compound  case  functional  ΔZPE (adsorbed reactants → transition state) [eV]  ΔE_ZPE of the TS, referenced to infinitely separated reactants [eV]  zero-point vibrational energy (ZPVE) correction to the adsorption energy prior to reaction [eV]  zero-point correction to the reaction energy (from the separated reactants to the product) [eV]
chlorine-terminated Si(001)-2×1 surface  reaction GeCl2(g) + Cl* → GeCl3* (insertion in a surface bond) at a surface Si atom, 2.36 nm² supercell  r²SCAN+rVV10  0.00  0.01  0.01  0.04